First-principles data

| formula | case | functional | remark | log10 of the rate of crossing the barrier in s⁻¹ (from the gas at 1 Torr, per free site, 100 °C) | log10 of the rate of crossing the barrier in s⁻¹ (from the gas at 1 Torr, per free site, 200 °C) | log10 of the rate of crossing the barrier in s⁻¹ (from the gas at 1 Torr, per free site, 300 °C) | log10 of the rate of crossing the barrier in s⁻¹ (from the gas at 1 Torr, per free site, 400 °C) | log10 of the rate constant of crossing the barrier in s⁻¹ (from the adsorbed state, 100 °C) | log10 of the rate constant of crossing the barrier in s⁻¹ (from the adsorbed state, 200 °C) |
|---|---|---|---|---|---|---|---|---|---|
| Ge(100)-(2×1) with each dimer carrying SH on one atom and H on the other, SH always on the same side of the row | reaction S-H* + AlMe3 → S-AlMe2* + CH4 (first ligand exchange), 1.28 nm² cell | transition-state theory on r²SCAN+rVV10 | this method missed its lab check on barriers | 2.8 | 2.1 | 1.6 | 1.3 | 6.1 | 7.5 |